Relaxed structures from a DFT study of the reaction N-AlMeCl* + H → N-AlCl* + CH4 (ligand's removal by a hydrogen atom; following N-H* + AlMe2Cl → N-AlMeCl* + CH4; the grafted Al is bonded to one N and one NH2 of the surface) on AlN(10-10), with one NH2 on each top Al and one H on each top N

They can include metastable forms, forms that only their symmetry keeps from distorting, and reference structures, such as a clean host or a free molecule. Many lattices were held, and may come from another functional. Learned potentials proposed many of the starting structures, and made any amorphous part.

A slab (49 Al, 1 C, 1 Cl, 39 H and 60 N atoms, net moment 1 μB), relaxed in r2SCAN+rVV10 with the first 72 atoms held:
150
Lattice="10.556 0 0 -4.6852 8.7729 0 0 0 32.5" pbc="T T F"
H 1.182 0.505 6
H 3.92 1.971 6
H 6.657 3.428 6
H -1.161 4.895 6
H 1.577 6.352 6
H 4.315 7.818 6
H 2.739 0.37 6.476
H 5.476 1.83 6.475
H 8.215 3.294 6.476
H 0.396 4.754 6.476
H 3.135 6.218 6.476
H 5.872 7.679 6.476
N 1.778 0.233 6.77
N 4.515 1.695 6.77
N 7.253 3.156 6.77
N -0.566 4.62 6.77
N 2.173 6.081 6.771
N 4.91 7.544 6.77
H 8.093 1.277 7.665
H 0.274 2.738 7.665
H 3.012 4.201 7.665
H 5.75 5.662 7.665
H -2.068 7.125 7.665
H 0.67 8.586 7.665
Al 1.391 0.721 8.49
Al 4.128 2.183 8.49
Al 6.866 3.645 8.49
Al -0.952 5.107 8.49
Al 1.786 6.569 8.49
Al 4.524 8.031 8.49
N 8.298 0.921 8.608
N 0.48 2.384 8.607
N 3.218 3.846 8.607
N 5.956 5.308 8.607
N -1.863 6.77 8.607
N 0.875 8.232 8.607
N 3.023 0.95 9.423
N 5.761 2.412 9.423
N -2.057 3.875 9.423
N 0.681 5.337 9.423
N 3.418 6.799 9.423
N -4.4 8.261 9.423
Al 6.633 0.752 9.457
Al 9.371 2.214 9.457
Al 1.553 3.676 9.457
Al 4.29 5.138 9.457
Al 7.028 6.6 9.457
Al -0.79 8.062 9.457
Al 0.003 0.001 11.213
N 6.924 0.212 11.232
Al 2.741 1.463 11.213
N -0.894 1.674 11.232
Al 5.479 2.925 11.213
N 1.844 3.136 11.232
Al -2.339 4.387 11.213
N 4.581 4.598 11.232
Al 0.398 5.849 11.213
N -3.237 6.06 11.232
Al 3.136 7.311 11.213
N -0.499 7.522 11.232
Al 5.278 0.001 12.131
N 1.648 0.214 12.116
Al 8.016 1.463 12.131
N 4.386 1.676 12.116
Al 0.198 2.925 12.131
N 7.124 3.138 12.116
Al 2.936 4.387 12.131
N -0.694 4.6 12.116
Al 5.673 5.849 12.131
N 2.043 6.062 12.116
Al -2.145 7.311 12.131
N 4.781 7.524 12.116
Al 1.372 0.731 13.906
N 8.292 0.943 13.916
Al 4.109 2.193 13.904
N 0.475 2.403 13.919
Al 6.847 3.655 13.908
N 3.214 3.867 13.918
Al -0.969 5.121 13.908
N 5.954 5.328 13.919
Al 1.765 6.578 13.909
N -1.866 6.793 13.917
Al 4.5 8.042 13.904
N 0.872 8.252 13.92
Al 6.65 0.728 14.819
N 3.024 0.942 14.805
Al 9.381 2.194 14.816
N 5.752 2.401 14.808
Al 1.563 3.658 14.811
N -2.06 3.871 14.804
Al 4.307 5.12 14.812
N 0.673 5.331 14.814
Al -3.509 6.58 14.818
N 3.413 6.793 14.808
Al -0.773 8.035 14.821
N 6.147 8.25 14.797
Al 10.533 0.022 16.565
N 6.929 0.212 16.608
Al 2.732 1.481 16.579
N 9.645 1.669 16.602
Al 5.469 2.939 16.584
N 1.846 3.135 16.598
Al -2.341 4.418 16.579
N 4.585 4.595 16.601
Al 0.418 5.875 16.61
N -3.225 6.071 16.608
Al 3.098 7.31 16.594
N -0.504 7.515 16.61
N 1.638 0.21 17.396
N 7.134 3.136 17.41
N -0.674 4.574 17.435
N 4.787 7.496 17.42
Al 8.004 1.464 17.54
N 4.407 1.631 17.459
Al 0.208 2.88 17.528
Al 2.921 4.412 17.454
Al 5.699 5.819 17.529
N 2.045 6.07 17.492
Al -2.146 7.329 17.542
Al 0.623 8.71 17.526
H 1.477 0.608 18.336
H 4.229 1.955 18.415
H 6.901 3.496 18.35
H -0.796 4.835 18.421
H 4.647 7.78 18.393
N 0.5 2.268 19.228
N 6.044 5.261 19.237
N 8.049 1.154 19.329
N 3.017 4.268 19.296
N -1.963 7.144 19.333
N 0.965 8.057 19.254
Al 2.022 6.287 19.431
H -0.249 1.649 19.535
H 6.949 5.615 19.548
H 3.936 4.246 19.727
H 0.067 7.94 19.73
H 8.295 0.319 19.841
H 2.464 3.548 19.752
H 1.502 8.764 19.761
H -1.427 6.478 19.876
H 8.121 1.938 19.966
H 0.574 2.966 19.962
H 5.405 5.476 19.993
H -2.579 7.647 19.959
H 4.375 7.308 20.38
Cl 0.411 5.31 20.634
C 3.398 6.94 20.718
H 3.624 6.11 21.4
H 2.967 7.727 21.35
H 0.55 0.66 24.67

A slab (49 Al, 1 C, 1 Cl, 39 H and 60 N atoms, net moment 1 μB), relaxed in r2SCAN+rVV10 with the first 72 atoms held:
150
Lattice="10.556 0 0 -4.6852 8.7729 0 0 0 32.5" pbc="T T F"
H 1.182 0.505 6
H 3.92 1.971 6
H 6.657 3.428 6
H -1.161 4.895 6
H 1.577 6.352 6
H 4.315 7.818 6
H 2.739 0.37 6.476
H 5.476 1.83 6.475
H 8.215 3.294 6.476
H 0.396 4.754 6.476
H 3.135 6.218 6.476
H 5.872 7.679 6.476
N 1.778 0.233 6.77
N 4.515 1.695 6.77
N 7.253 3.156 6.77
N -0.566 4.62 6.77
N 2.173 6.081 6.771
N 4.91 7.544 6.77
H 8.093 1.277 7.665
H 0.274 2.738 7.665
H 3.012 4.201 7.665
H 5.75 5.662 7.665
H -2.068 7.125 7.665
H 0.67 8.586 7.665
Al 1.391 0.721 8.49
Al 4.128 2.183 8.49
Al 6.866 3.645 8.49
Al -0.952 5.107 8.49
Al 1.786 6.569 8.49
Al 4.524 8.031 8.49
N 8.298 0.921 8.608
N 0.48 2.384 8.607
N 3.218 3.846 8.607
N 5.956 5.308 8.607
N -1.863 6.77 8.607
N 0.875 8.232 8.607
N 3.023 0.95 9.423
N 5.761 2.412 9.423
N -2.057 3.875 9.423
N 0.681 5.337 9.423
N 3.418 6.799 9.423
N -4.4 8.261 9.423
Al 6.633 0.752 9.457
Al 9.371 2.214 9.457
Al 1.553 3.676 9.457
Al 4.29 5.138 9.457
Al 7.028 6.6 9.457
Al -0.79 8.062 9.457
Al 0.003 0.001 11.213
N 6.924 0.212 11.232
Al 2.741 1.463 11.213
N -0.894 1.674 11.232
Al 5.479 2.925 11.213
N 1.844 3.136 11.232
Al -2.339 4.387 11.213
N 4.581 4.598 11.232
Al 0.398 5.849 11.213
N -3.237 6.06 11.232
Al 3.136 7.311 11.213
N -0.499 7.522 11.232
Al 5.278 0.001 12.131
N 1.648 0.214 12.116
Al 8.016 1.463 12.131
N 4.386 1.676 12.116
Al 0.198 2.925 12.131
N 7.124 3.138 12.116
Al 2.936 4.387 12.131
N -0.694 4.6 12.116
Al 5.673 5.849 12.131
N 2.043 6.062 12.116
Al -2.145 7.311 12.131
N 4.781 7.524 12.116
Al 1.372 0.731 13.906
N 8.291 0.943 13.916
Al 4.109 2.194 13.904
N 0.474 2.404 13.918
Al 6.847 3.655 13.908
N 3.214 3.868 13.917
Al -0.97 5.122 13.908
N 5.953 5.328 13.918
Al 1.765 6.578 13.909
N -1.867 6.793 13.916
Al 4.499 8.042 13.905
N 0.871 8.252 13.919
Al 6.649 0.728 14.819
N 3.023 0.943 14.804
Al 9.381 2.193 14.816
N 5.752 2.402 14.808
Al 1.563 3.657 14.811
N -2.061 3.871 14.803
Al 4.306 5.121 14.812
N 0.673 5.331 14.812
Al -3.51 6.58 14.818
N 3.412 6.793 14.808
Al -0.774 8.037 14.819
N 6.147 8.251 14.796
Al 10.533 0.022 16.565
N 6.927 0.213 16.606
Al 2.732 1.481 16.579
N 9.644 1.669 16.601
Al 5.468 2.94 16.585
N 1.846 3.135 16.597
Al -2.343 4.418 16.578
N 4.585 4.596 16.602
Al 0.417 5.876 16.607
N -3.226 6.07 16.606
Al 3.096 7.311 16.596
N -0.503 7.516 16.606
N 1.639 0.207 17.394
N 7.134 3.136 17.411
N -0.675 4.576 17.431
N 4.784 7.497 17.417
Al 8.004 1.462 17.537
N 4.407 1.632 17.458
Al 0.207 2.884 17.524
Al 2.92 4.412 17.454
Al 5.697 5.823 17.529
N 2.043 6.069 17.494
Al -2.144 7.326 17.538
Al 0.622 8.711 17.526
H 1.469 0.594 18.337
H 4.228 1.955 18.414
H 6.903 3.497 18.351
H -0.797 4.834 18.417
H 4.661 7.783 18.392
N 0.48 2.269 19.225
N 6.038 5.272 19.24
N 8.048 1.149 19.325
N 3.011 4.258 19.295
N -1.944 7.142 19.326
N 0.955 8.054 19.253
Al 2.003 6.283 19.433
H -0.286 1.663 19.515
H 6.941 5.621 19.562
H 2.456 3.536 19.746
H 3.925 4.241 19.734
H 0.051 7.936 19.719
H 8.297 0.315 19.838
H 1.489 8.755 19.77
H -1.426 6.462 19.869
H -2.584 7.629 19.942
H 8.095 1.932 19.966
H 0.571 2.949 19.975
H 5.393 5.481 19.993
H 6.006 8.334 20.144
H 4.343 7.301 20.375
Cl 0.399 5.298 20.633
C 3.372 6.923 20.729
H 3.616 6.089 21.401
H 2.951 7.707 21.372

A slab (49 Al, 1 C, 1 Cl, 39 H and 60 N atoms, net moment 1 μB), relaxed in r2SCAN+rVV10 with the first 72 atoms held:
150
Lattice="10.556 0 0 -4.6852 8.7729 0 0 0 32.5" pbc="T T F"
H 1.182 0.505 6
H 3.92 1.971 6
H 6.657 3.428 6
H -1.161 4.895 6
H 1.577 6.352 6
H 4.315 7.818 6
H 2.739 0.37 6.476
H 5.476 1.83 6.475
H 8.215 3.294 6.476
H 0.396 4.754 6.476
H 3.135 6.218 6.476
H 5.872 7.679 6.476
N 1.778 0.233 6.77
N 4.515 1.695 6.77
N 7.253 3.156 6.77
N -0.566 4.62 6.77
N 2.173 6.081 6.771
N 4.91 7.544 6.77
H 8.093 1.277 7.665
H 0.274 2.738 7.665
H 3.012 4.201 7.665
H 5.75 5.662 7.665
H -2.068 7.125 7.665
H 0.67 8.586 7.665
Al 1.391 0.721 8.49
Al 4.128 2.183 8.49
Al 6.866 3.645 8.49
Al -0.952 5.107 8.49
Al 1.786 6.569 8.49
Al 4.524 8.031 8.49
N 8.298 0.921 8.608
N 0.48 2.384 8.607
N 3.218 3.846 8.607
N 5.956 5.308 8.607
N -1.863 6.77 8.607
N 0.875 8.232 8.607
N 3.023 0.95 9.423
N 5.761 2.412 9.423
N -2.057 3.875 9.423
N 0.681 5.337 9.423
N 3.418 6.799 9.423
N -4.4 8.261 9.423
Al 6.633 0.752 9.457
Al 9.371 2.214 9.457
Al 1.553 3.676 9.457
Al 4.29 5.138 9.457
Al 7.028 6.6 9.457
Al -0.79 8.062 9.457
Al 0.003 0.001 11.213
N 6.924 0.212 11.232
Al 2.741 1.463 11.213
N -0.894 1.674 11.232
Al 5.479 2.925 11.213
N 1.844 3.136 11.232
Al -2.339 4.387 11.213
N 4.581 4.598 11.232
Al 0.398 5.849 11.213
N -3.237 6.06 11.232
Al 3.136 7.311 11.213
N -0.499 7.522 11.232
Al 5.278 0.001 12.131
N 1.648 0.214 12.116
Al 8.016 1.463 12.131
N 4.386 1.676 12.116
Al 0.198 2.925 12.131
N 7.124 3.138 12.116
Al 2.936 4.387 12.131
N -0.694 4.6 12.116
Al 5.673 5.849 12.131
N 2.043 6.062 12.116
Al -2.145 7.311 12.131
N 4.781 7.524 12.116
Al 1.372 0.731 13.907
N 8.292 0.945 13.917
Al 4.109 2.194 13.905
N 0.474 2.403 13.919
Al 6.846 3.655 13.909
N 3.214 3.867 13.918
Al -0.975 5.12 13.905
N 5.954 5.329 13.918
Al 1.764 6.578 13.906
N -1.868 6.793 13.917
Al 4.501 8.043 13.904
N 0.871 8.253 13.92
Al 6.65 0.729 14.82
N 3.023 0.944 14.807
Al 9.382 2.194 14.819
N 5.752 2.402 14.812
Al 1.564 3.657 14.811
N -2.064 3.87 14.808
Al 4.308 5.121 14.81
N 0.667 5.328 14.802
Al -3.51 6.58 14.82
N 3.412 6.792 14.798
Al -0.775 8.038 14.819
N -4.408 8.253 14.799
Al 10.533 0.025 16.569
N 6.929 0.215 16.608
Al 2.732 1.478 16.583
N 9.647 1.674 16.605
Al 5.47 2.939 16.59
N 1.85 3.135 16.6
Al -2.345 4.415 16.586
N 4.589 4.595 16.599
Al 0.404 5.874 16.59
N -3.225 6.068 16.61
Al 3.097 7.312 16.581
N -0.506 7.518 16.608
N 1.639 0.206 17.404
N 7.135 3.132 17.431
Al 2.923 4.418 17.446
N -0.676 4.576 17.433
N 2.03 6.063 17.447
N 4.783 7.498 17.403
N 4.406 1.632 17.463
Al 0.211 2.887 17.53
Al 5.695 5.83 17.527
Al -2.143 7.324 17.545
Al 0.623 8.71 17.526
Al 8.012 1.454 17.55
H 1.482 0.601 18.345
H 4.227 1.945 18.422
H 6.908 3.472 18.377
H -0.797 4.845 18.416
H 4.613 7.751 18.384
N 0.518 2.292 19.23
N 8.085 1.095 19.332
N 3.078 4.373 19.306
N 5.986 5.328 19.265
N -1.924 7.127 19.33
N 1 8.081 19.263
Al 2.071 6.318 19.364
H -0.196 1.642 19.55
H 6.915 5.603 19.584
H 6.229 0.027 19.747
H 4.03 4.34 19.665
H 8.283 0.209 19.787
H 2.536 3.697 19.838
H 0.119 7.949 19.766
H -1.368 6.465 19.856
H 8.234 1.836 20.006
H 0.607 2.979 19.972
H 5.35 5.686 19.973
H -2.566 7.58 19.969
Cl 0.512 5.353 20.652
H 5.695 7.93 20.726
H 0.81 0.433 21.49
C 6.001 8.374 21.676
H 5.115 8.735 22.199
H -4.061 7.616 22.284

A slab (49 Al, 1 C, 1 Cl, 39 H and 60 N atoms, net moment 1 μB), relaxed in r2SCAN+rVV10 with the first 72 atoms held:
150
Lattice="10.556 0 0 -4.6852 8.7729 0 0 0 32.5" pbc="T T F"
H 1.182 0.505 6
H 3.92 1.971 6
H 6.657 3.428 6
H -1.161 4.895 6
H 1.577 6.352 6
H 4.315 7.818 6
H 2.739 0.37 6.476
H 5.476 1.83 6.475
H 8.215 3.294 6.476
H 0.396 4.754 6.476
H 3.135 6.218 6.476
H 5.872 7.679 6.476
N 1.778 0.233 6.77
N 4.515 1.695 6.77
N 7.253 3.156 6.77
N -0.566 4.62 6.77
N 2.173 6.081 6.771
N 4.91 7.544 6.77
H 8.093 1.277 7.665
H 0.274 2.738 7.665
H 3.012 4.201 7.665
H 5.75 5.662 7.665
H -2.068 7.125 7.665
H 0.67 8.586 7.665
Al 1.391 0.721 8.49
Al 4.128 2.183 8.49
Al 6.866 3.645 8.49
Al -0.952 5.107 8.49
Al 1.786 6.569 8.49
Al 4.524 8.031 8.49
N 8.298 0.921 8.608
N 0.48 2.384 8.607
N 3.218 3.846 8.607
N 5.956 5.308 8.607
N -1.863 6.77 8.607
N 0.875 8.232 8.607
N 3.023 0.95 9.423
N 5.761 2.412 9.423
N -2.057 3.875 9.423
N 0.681 5.337 9.423
N 3.418 6.799 9.423
N -4.4 8.261 9.423
Al 6.633 0.752 9.457
Al 9.371 2.214 9.457
Al 1.553 3.676 9.457
Al 4.29 5.138 9.457
Al 7.028 6.6 9.457
Al -0.79 8.062 9.457
Al 0.003 0.001 11.213
N 6.924 0.212 11.232
Al 2.741 1.463 11.213
N -0.894 1.674 11.232
Al 5.479 2.925 11.213
N 1.844 3.136 11.232
Al -2.339 4.387 11.213
N 4.581 4.598 11.232
Al 0.398 5.849 11.213
N -3.237 6.06 11.232
Al 3.136 7.311 11.213
N -0.499 7.522 11.232
Al 5.278 0.001 12.131
N 1.648 0.214 12.116
Al 8.016 1.463 12.131
N 4.386 1.676 12.116
Al 0.198 2.925 12.131
N 7.124 3.138 12.116
Al 2.936 4.387 12.131
N -0.694 4.6 12.116
Al 5.673 5.849 12.131
N 2.043 6.062 12.116
Al -2.145 7.311 12.131
N 4.781 7.524 12.116
Al 1.373 0.731 13.906
N 8.292 0.944 13.916
Al 4.11 2.194 13.904
N 0.475 2.403 13.918
Al 6.847 3.655 13.909
N 3.215 3.868 13.918
Al -0.969 5.122 13.908
N 5.954 5.329 13.918
Al 1.766 6.578 13.909
N -1.866 6.793 13.916
Al 4.5 8.042 13.904
N 0.873 8.252 13.919
Al 6.65 0.728 14.819
N 3.024 0.943 14.805
Al 9.382 2.194 14.816
N 5.752 2.402 14.809
Al 1.564 3.658 14.811
N -2.06 3.871 14.804
Al 4.308 5.121 14.813
N 0.674 5.331 14.812
Al -3.509 6.58 14.818
N 3.414 6.793 14.808
Al -0.772 8.037 14.82
N 6.148 8.25 14.795
Al 10.534 0.022 16.564
N 6.929 0.212 16.607
Al 2.733 1.481 16.58
N 9.645 1.669 16.6
Al 5.47 2.94 16.587
N 1.847 3.135 16.597
Al -2.342 4.418 16.58
N 4.586 4.597 16.603
Al 0.418 5.876 16.608
N -3.225 6.071 16.607
Al 3.098 7.311 16.596
N -0.502 7.517 16.606
N 1.639 0.209 17.395
N 7.136 3.135 17.414
N -0.674 4.577 17.433
N 4.786 7.498 17.417
Al 8.006 1.46 17.538
N 4.409 1.632 17.46
Al 0.208 2.884 17.525
Al 2.921 4.413 17.454
Al 5.699 5.824 17.53
N 2.044 6.07 17.493
Al -2.143 7.326 17.538
Al 0.624 8.71 17.527
H 1.476 0.595 18.339
H 4.231 1.953 18.417
H 6.907 3.496 18.354
H -0.797 4.835 18.419
H 4.66 7.785 18.391
N 0.486 2.277 19.227
N 6.039 5.277 19.241
N 8.058 1.136 19.323
N 3 4.262 19.297
N -1.945 7.149 19.328
N 0.957 8.051 19.254
Al 2.006 6.276 19.434
H -0.25 1.638 19.521
H 6.94 5.629 19.565
H 2.441 3.535 19.735
H 3.91 4.242 19.747
H 0.05 7.927 19.715
H 8.276 0.292 19.832
H 1.483 8.752 19.777
H -1.433 6.466 19.873
H -2.59 7.634 19.941
H 8.13 1.914 19.968
H 0.552 2.96 19.976
H 5.392 5.474 19.995
H 5.959 8.331 20.232
H 4.354 7.304 20.361
Cl 0.399 5.303 20.643
C 3.385 6.924 20.721
H 3.642 6.094 21.391
H 2.968 7.705 21.37

A slab (49 Al, 1 C, 1 Cl, 39 H and 60 N atoms, net moment 1 μB), relaxed in r2SCAN+rVV10 with the first 72 atoms held:
150
Lattice="10.556 0 0 -4.6852 8.7729 0 0 0 32.5" pbc="T T F"
H 1.182 0.505 6
H 3.92 1.971 6
H 6.657 3.428 6
H -1.161 4.895 6
H 1.577 6.352 6
H 4.315 7.818 6
H 2.739 0.37 6.476
H 5.476 1.83 6.475
H 8.215 3.294 6.476
H 0.396 4.754 6.476
H 3.135 6.218 6.476
H 5.872 7.679 6.476
N 1.778 0.233 6.77
N 4.515 1.695 6.77
N 7.253 3.156 6.77
N -0.566 4.62 6.77
N 2.173 6.081 6.771
N 4.91 7.544 6.77
H 8.093 1.277 7.665
H 0.274 2.738 7.665
H 3.012 4.201 7.665
H 5.75 5.662 7.665
H -2.068 7.125 7.665
H 0.67 8.586 7.665
Al 1.391 0.721 8.49
Al 4.128 2.183 8.49
Al 6.866 3.645 8.49
Al -0.952 5.107 8.49
Al 1.786 6.569 8.49
Al 4.524 8.031 8.49
N 8.298 0.921 8.608
N 0.48 2.384 8.607
N 3.218 3.846 8.607
N 5.956 5.308 8.607
N -1.863 6.77 8.607
N 0.875 8.232 8.607
N 3.023 0.95 9.423
N 5.761 2.412 9.423
N -2.057 3.875 9.423
N 0.681 5.337 9.423
N 3.418 6.799 9.423
N -4.4 8.261 9.423
Al 6.633 0.752 9.457
Al 9.371 2.214 9.457
Al 1.553 3.676 9.457
Al 4.29 5.138 9.457
Al 7.028 6.6 9.457
Al -0.79 8.062 9.457
Al 0.003 0.001 11.213
N 6.924 0.212 11.232
Al 2.741 1.463 11.213
N -0.894 1.674 11.232
Al 5.479 2.925 11.213
N 1.844 3.136 11.232
Al -2.339 4.387 11.213
N 4.581 4.598 11.232
Al 0.398 5.849 11.213
N -3.237 6.06 11.232
Al 3.136 7.311 11.213
N -0.499 7.522 11.232
Al 5.278 0.001 12.131
N 1.648 0.214 12.116
Al 8.016 1.463 12.131
N 4.386 1.676 12.116
Al 0.198 2.925 12.131
N 7.124 3.138 12.116
Al 2.936 4.387 12.131
N -0.694 4.6 12.116
Al 5.673 5.849 12.131
N 2.043 6.062 12.116
Al -2.145 7.311 12.131
N 4.781 7.524 12.116
Al 1.372 0.731 13.907
N 8.292 0.943 13.916
Al 4.109 2.193 13.904
N 0.475 2.403 13.918
Al 6.847 3.655 13.908
N 3.213 3.867 13.918
Al -0.97 5.121 13.908
N 5.953 5.328 13.919
Al 1.765 6.578 13.909
N -1.867 6.793 13.917
Al 4.5 8.042 13.904
N 0.871 8.252 13.919
Al 6.65 0.727 14.818
N 3.023 0.943 14.804
Al 9.381 2.193 14.816
N 5.752 2.401 14.807
Al 1.563 3.657 14.812
N -2.061 3.871 14.803
Al 4.307 5.121 14.812
N 0.673 5.331 14.813
Al -3.51 6.58 14.818
N 3.413 6.793 14.807
Al -0.773 8.036 14.82
N 6.147 8.25 14.797
Al 10.533 0.021 16.566
N 6.929 0.211 16.606
Al 2.732 1.481 16.579
N 9.643 1.668 16.602
Al 5.468 2.939 16.583
N 1.845 3.134 16.598
Al -2.342 4.418 16.579
N 4.584 4.595 16.6
Al 0.417 5.875 16.609
N -3.225 6.07 16.608
Al 3.098 7.31 16.595
N -0.504 7.515 16.609
N 1.638 0.21 17.395
N 7.133 3.136 17.408
N -0.675 4.574 17.435
N 4.787 7.496 17.422
Al 8.002 1.463 17.537
N 4.408 1.631 17.458
Al 0.207 2.881 17.529
Al 2.921 4.412 17.453
Al 5.699 5.818 17.53
N 2.044 6.07 17.492
Al -2.146 7.328 17.541
Al 0.624 8.71 17.525
H 1.472 0.607 18.335
H 6.9 3.497 18.348
H 4.231 1.955 18.414
H -0.795 4.835 18.421
H 4.646 7.777 18.396
N 0.489 2.256 19.226
N 6.04 5.258 19.238
N 8.042 1.155 19.325
N 3.014 4.265 19.295
N -1.966 7.147 19.333
N 0.956 8.053 19.253
Al 2.016 6.288 19.43
H -0.275 1.647 19.517
H 6.941 5.616 19.558
H 3.931 4.238 19.729
H 0.052 7.928 19.716
H 8.285 0.323 19.843
H 2.455 3.55 19.75
H 1.483 8.758 19.772
H -1.447 6.475 19.883
H 8.082 1.94 19.963
H 0.572 2.938 19.974
H 5.395 5.465 19.991
H -2.579 7.664 19.95
H 4.376 7.295 20.385
Cl 0.406 5.303 20.627
C 3.394 6.935 20.719
H 3.609 6.096 21.394
H 2.973 7.723 21.357
H 0.799 0.085 24.89

A slab (49 Al, 1 Cl, 35 H and 60 N atoms, net moment 1 μB), relaxed in r2SCAN+rVV10 with the first 72 atoms held:
145
Lattice="10.556 0 0 -4.6852 8.7729 0 0 0 32.5" pbc="T T F"
H 1.182 0.505 6
H 3.92 1.971 6
H 6.657 3.428 6
H -1.161 4.895 6
H 1.577 6.352 6
H 4.315 7.818 6
H 2.739 0.37 6.476
H 5.476 1.83 6.475
H 8.215 3.294 6.476
H 0.396 4.754 6.476
H 3.135 6.218 6.476
H 5.872 7.679 6.476
N 1.778 0.233 6.77
N 4.515 1.695 6.77
N 7.253 3.156 6.77
N -0.566 4.62 6.77
N 2.173 6.081 6.771
N 4.91 7.544 6.77
H 8.093 1.277 7.665
H 0.274 2.738 7.665
H 3.012 4.201 7.665
H 5.75 5.662 7.665
H -2.068 7.125 7.665
H 0.67 8.586 7.665
Al 1.391 0.721 8.49
Al 4.128 2.183 8.49
Al 6.866 3.645 8.49
Al -0.952 5.107 8.49
Al 1.786 6.569 8.49
Al 4.524 8.031 8.49
N 8.298 0.921 8.608
N 0.48 2.384 8.607
N 3.218 3.846 8.607
N 5.956 5.308 8.607
N -1.863 6.77 8.607
N 0.875 8.232 8.607
N 3.023 0.95 9.423
N 5.761 2.412 9.423
N -2.057 3.875 9.423
N 0.681 5.337 9.423
N 3.418 6.799 9.423
N -4.4 8.261 9.423
Al 6.633 0.752 9.457
Al 9.371 2.214 9.457
Al 1.553 3.676 9.457
Al 4.29 5.138 9.457
Al 7.028 6.6 9.457
Al -0.79 8.062 9.457
Al 0.003 0.001 11.213
N 6.924 0.212 11.232
Al 2.741 1.463 11.213
N -0.894 1.674 11.232
Al 5.479 2.925 11.213
N 1.844 3.136 11.232
Al -2.339 4.387 11.213
N 4.581 4.598 11.232
Al 0.398 5.849 11.213
N -3.237 6.06 11.232
Al 3.136 7.311 11.213
N -0.499 7.522 11.232
Al 5.278 0.001 12.131
N 1.648 0.214 12.116
Al 8.016 1.463 12.131
N 4.386 1.676 12.116
Al 0.198 2.925 12.131
N 7.124 3.138 12.116
Al 2.936 4.387 12.131
N -0.694 4.6 12.116
Al 5.673 5.849 12.131
N 2.043 6.062 12.116
Al -2.145 7.311 12.131
N 4.781 7.524 12.116
Al 1.373 0.731 13.907
N 8.293 0.945 13.917
Al 4.111 2.194 13.906
N 0.476 2.404 13.92
Al 6.847 3.655 13.91
N 3.215 3.867 13.918
Al -0.974 5.119 13.906
N 5.955 5.328 13.918
Al 1.764 6.578 13.907
N -1.867 6.793 13.917
Al 4.502 8.043 13.903
N 0.872 8.253 13.92
Al 6.651 0.729 14.82
N 3.024 0.944 14.806
Al 9.382 2.194 14.819
N 5.753 2.403 14.813
Al 1.565 3.657 14.812
N -2.064 3.87 14.809
Al 4.309 5.121 14.811
N 0.668 5.328 14.803
Al -3.509 6.579 14.821
N 3.413 6.792 14.799
Al -0.774 8.038 14.82
N -4.407 8.252 14.797
Al 10.535 0.026 16.567
N 6.93 0.215 16.609
Al 2.735 1.478 16.582
N 9.649 1.675 16.605
Al 5.472 2.938 16.592
N 1.853 3.134 16.604
Al -2.344 4.413 16.589
N 4.591 4.594 16.602
Al 0.405 5.873 16.591
N -3.224 6.066 16.61
Al 3.098 7.313 16.582
N -0.505 7.518 16.609
N 1.641 0.206 17.4
N 7.136 3.13 17.436
Al 2.925 4.42 17.448
N -0.674 4.575 17.435
N 2.031 6.065 17.447
N 4.785 7.499 17.402
N 4.409 1.63 17.466
Al 0.214 2.885 17.534
Al 5.697 5.832 17.529
Al -2.144 7.324 17.545
Al 0.626 8.708 17.527
Al 8.015 1.451 17.552
H 1.479 0.605 18.339
H 4.229 1.943 18.425
H 6.909 3.467 18.382
H -0.79 4.843 18.419
H 4.623 7.755 18.383
N 0.518 2.276 19.229
N 8.1 1.083 19.331
N 3.071 4.384 19.312
N 5.971 5.337 19.272
N -1.935 7.136 19.332
N 0.994 8.068 19.264
Al 2.066 6.31 19.365
H -0.215 1.642 19.543
H 6.905 5.593 19.592
H 4.023 4.362 19.673
H 6.211 0.009 19.765
H 8.275 0.19 19.783
H 2.534 3.706 19.846
H 0.107 7.923 19.755
H -1.414 6.455 19.87
H 8.212 1.817 20.02
H 0.62 2.956 19.975
H 5.343 5.737 19.966
H -2.564 7.621 19.961
Cl 0.494 5.343 20.638
